First-principles data

compound	case	method	remark	¹⁷O quadrupole coupling constant (C_Q) [MHz]
low-density amorphous structure of InGaZnO<sub>4</sub> at 5.24 grams per cubic centimetre	O atom (bonded to 1 In, 1 Ga and 1 Zn; 3.53 Å from the defect) at an O vacancy holding two H (charge +2; as one H on metal and a hydroxyl; the missing O was bonded to 2 Ga and 2 Zn; nearest metals Ga at 1.8 Å, Ga at 1.9 Å, Zn at 2.6 Å, Zn at 3.4 Å and Zn at 3.6 Å)	HSE06 on r²SCAN geometries	such values missed their lab check; a learned potential made the glass; includes a lasting rearrangement of the glass	4.67